Calculated properties

MACE-MPA-0 (machine-learned potential) predicts that zinc metasilicate (Amm2, No. 38) (remark: without LO-TO splitting) has a highest-frequency Γ mode without LO–TO splitting of 946 cm^-1. HSE06 gives 4H hexagonal metallic silver (uniaxial strain ∥ [11-20]: -2.4%) (remark: doubtful) a strain-induced change in total energy of 2.200 meV per atom.